Computed values

ordered BaHf0.25Ti0.75O3 (space group I4mm), electron carriers by r²SCAN+SOC → maximum PF/τ at 300 K 8.6 ×10¹⁰ W/(m K² s), maximum PF/τ at 600 K 33 ×10¹⁰ W/(m K² s), maximum PF/τ at 900 K 59 ×10¹⁰ W/(m K² s)
TlAlF4 (space group C2/c), holes by r²SCAN+SOC → maximum PF/τ at 300 K 23 ×10¹⁰ W/(m K² s), maximum PF/τ at 600 K 30 ×10¹⁰ W/(m K² s), maximum PF/τ at 900 K 32 ×10¹⁰ W/(m K² s)
Sr2ZnBiP (space group P21/m), holes by HSE06+SOC → maximum PF/τ at 300 K 2.8 ×10¹⁰ W/(m K² s), maximum PF/τ at 600 K 7.9 ×10¹⁰ W/(m K² s), maximum PF/τ at 900 K 14 ×10¹⁰ W/(m K² s)
YMgIn (space group P-62m), holes in the valence band by r²SCAN+SOC (remark: The undoped crystal's own electrons and holes change the coefficient by 10 μV/K or more up to 10²⁰ per cm³ at 300 K, up to 10²¹ at 600 K and up to 10²¹ at 900 K, and the second set's often at heavier doping and lower temperature too. Those values, of which some even have their sign reversed, hang on the overlap, and on giving electrons and holes the same relaxation time. r2SCAN can close a real gap. HSE06 gives these bands no gap) → maximum PF/τ at 300 K 3.7 ×10¹⁰ W/(m K² s), maximum PF/τ at 600 K 8.7 ×10¹⁰ W/(m K² s), maximum PF/τ at 900 K 11 ×10¹⁰ W/(m K² s)
AuIrSe2 (space group R-3m), holes in the valence band by HSE06+SOC → maximum PF/τ at 300 K 12 ×10¹⁰ W/(m K² s), maximum PF/τ at 600 K 25 ×10¹⁰ W/(m K² s), maximum PF/τ at 900 K 38 ×10¹⁰ W/(m K² s)
HgAu2F8 (space group P4/mcc), holes in the valence band by r²SCAN+SOC → maximum PF/τ at 300 K 11 ×10¹⁰ W/(m K² s), maximum PF/τ at 600 K 17 ×10¹⁰ W/(m K² s), maximum PF/τ at 900 K 17 ×10¹⁰ W/(m K² s)
C16H24AgKN4O12 (space group I4/m), electron carriers by HSE06+SOC (remark: The electrons are so heavy that they may hop rather than move in bands, which the calculation assumes) → maximum PF/τ at 300 K 0.057 ×10¹⁰ W/(m K² s), maximum PF/τ at 600 K 0.029 ×10¹⁰ W/(m K² s), maximum PF/τ at 900 K 0.019 ×10¹⁰ W/(m K² s)
ε-indium monoselenide, electron carriers by r²SCAN+SOC → maximum S²σ/τ at 900 K for abs(S) ≥ 100 μV/K 6.7 ×10¹⁰ W/(m K² s)
Y4SnTe4 (space group C2/m), holes in the valence band by r²SCAN+SOC (remark: The undoped crystal's own electrons and holes change the coefficient by 10 μV/K or more up to 10²⁰ per cm³ at 300 K, up to 10²⁰ at 600 K and up to 10²⁰ at 900 K, and the second set's often at heavier doping and lower temperature too. Those values, of which some even have their sign reversed, hang on the overlap, and on giving electrons and holes the same relaxation time. r2SCAN can close a real gap. HSE06 gives these bands no gap) → maximum PF/τ at 300 K 1.9 ×10¹⁰ W/(m K² s), maximum PF/τ at 600 K 5.2 ×10¹⁰ W/(m K² s), maximum PF/τ at 900 K 8.4 ×10¹⁰ W/(m K² s)
naldrettite (Pd2Sb), holes in the valence band by r²SCAN+SOC (remark: The undoped crystal's own electrons and holes change the coefficient by 10 μV/K or more up to 10²¹ per cm³ at 300 K, up to 10²¹ at 600 K and up to 10²¹ at 900 K, and the second set's often at heavier doping and lower temperature too. Those values, of which some even have their sign reversed, hang on the overlap, and on giving electrons and holes the same relaxation time. HSE06 gives these bands no gap) → maximum PF/τ at 300 K 0.00082 ×10¹⁰ W/(m K² s), maximum PF/τ at 600 K 0.85 ×10¹⁰ W/(m K² s), maximum PF/τ at 900 K 3.1 ×10¹⁰ W/(m K² s)
Ca2Zn2As3 (space group C2/m), holes in the valence band by r²SCAN+SOC (remark: The undoped crystal's own electrons and holes change the coefficient by 10 μV/K or more up to 10¹⁸ per cm³ at 600 K and up to 10¹⁹ at 900 K, and the second set's often at heavier doping and lower temperature too. Those values hang on the gap, and on giving electrons and holes the same relaxation time. r2SCAN usually makes a gap too narrow. HSE06 gives these bands a gap of 0.80 eV) → maximum PF/τ at 300 K 8.6 ×10¹⁰ W/(m K² s), maximum PF/τ at 600 K 16 ×10¹⁰ W/(m K² s), maximum PF/τ at 900 K 23 ×10¹⁰ W/(m K² s)
spinel MgRh2O4 (space group Fd-3m), holes in the valence band by HSE06+SOC → maximum PF/τ at 300 K 23 ×10¹⁰ W/(m K² s), maximum PF/τ at 600 K 30 ×10¹⁰ W/(m K² s), maximum PF/τ at 900 K 29 ×10¹⁰ W/(m K² s)
thallium vanadium sulfide (Tl3VS4) (space group I-43m), electron carriers by HSE06+SOC → maximum PF/τ at 300 K 23 ×10¹⁰ W/(m K² s), maximum PF/τ at 600 K 37 ×10¹⁰ W/(m K² s), maximum PF/τ at 900 K 45 ×10¹⁰ W/(m K² s)
Zn2Ge2AsP3 (space group C2), electrons by HSE06+SOC → maximum S²σ/τ at 300 K for abs(S) ≥ 100 μV/K 19 ×10¹⁰ W/(m K² s)
SrTeSe2 (space group Pm), holes in the valence band by r²SCAN+SOC (remark: The undoped crystal's own electrons and holes change the coefficient by 10 μV/K or more up to 10¹⁸ per cm³ at 600 K and up to 10¹⁹ at 900 K, and the second set's often at heavier doping and lower temperature too. Those values, of which some even have their sign reversed, hang on the gap, and on giving electrons and holes the same relaxation time. r2SCAN usually makes a gap too narrow. HSE06 gives these bands a gap of 0.78 eV) → maximum PF/τ at 300 K 5.4 ×10¹⁰ W/(m K² s), maximum PF/τ at 600 K 16 ×10¹⁰ W/(m K² s), maximum PF/τ at 900 K 23 ×10¹⁰ W/(m K² s)
hexagonal barium bromide, electron carriers by r²SCAN+SOC → maximum PF/τ at 300 K 3.2 ×10¹⁰ W/(m K² s), maximum PF/τ at 600 K 8.8 ×10¹⁰ W/(m K² s), maximum PF/τ at 900 K 16 ×10¹⁰ W/(m K² s)
TiSnO4 (space group I-4m2), holes by HSE06+SOC → maximum PF/τ at 300 K 14 ×10¹⁰ W/(m K² s), maximum PF/τ at 600 K 26 ×10¹⁰ W/(m K² s), maximum PF/τ at 900 K 35 ×10¹⁰ W/(m K² s)
ordered Ba0.75Sr0.25O (space group Pm-3m), electron carriers by HSE06+SOC → maximum PF/τ at 300 K 11 ×10¹⁰ W/(m K² s), maximum PF/τ at 600 K 30 ×10¹⁰ W/(m K² s), maximum PF/τ at 900 K 55 ×10¹⁰ W/(m K² s)
Sr3WO6 (space group Cc), electrons by r²SCAN+SOC → maximum PF/τ at 300 K 5.8 ×10¹⁰ W/(m K² s), maximum PF/τ at 600 K 6.4 ×10¹⁰ W/(m K² s), maximum PF/τ at 900 K 5.5 ×10¹⁰ W/(m K² s)
potassium diuranate (K2U2O7) (space group P21/c), holes in the valence band by HSE06+SOC → maximum PF/τ at 300 K 6.6 ×10¹⁰ W/(m K² s), maximum PF/τ at 600 K 12 ×10¹⁰ W/(m K² s), maximum PF/τ at 900 K 14 ×10¹⁰ W/(m K² s)
AgBi2CuO2Se2 (space group P-4m2), electrons by HSE06+SOC → maximum PF/τ at 300 K 3.3 ×10¹⁰ W/(m K² s), maximum PF/τ at 600 K 13 ×10¹⁰ W/(m K² s), maximum PF/τ at 900 K 31 ×10¹⁰ W/(m K² s)
BaIn2O4 (space group P21/m), holes in the valence band by r²SCAN+SOC → maximum PF/τ at 300 K 21 ×10¹⁰ W/(m K² s), maximum PF/τ at 600 K 33 ×10¹⁰ W/(m K² s), maximum PF/τ at 900 K 36 ×10¹⁰ W/(m K² s)
Zr2Ni2GaBi (space group I-42d), electron carriers by HSE06+SOC → maximum PF/τ at 300 K 13 ×10¹⁰ W/(m K² s), maximum PF/τ at 600 K 32 ×10¹⁰ W/(m K² s), maximum PF/τ at 900 K 55 ×10¹⁰ W/(m K² s)
sillenite bismuth silicon oxide, holes in the valence band by HSE06+SOC → maximum PF/τ at 300 K 11 ×10¹⁰ W/(m K² s), maximum PF/τ at 600 K 20 ×10¹⁰ W/(m K² s), maximum PF/τ at 900 K 23 ×10¹⁰ W/(m K² s)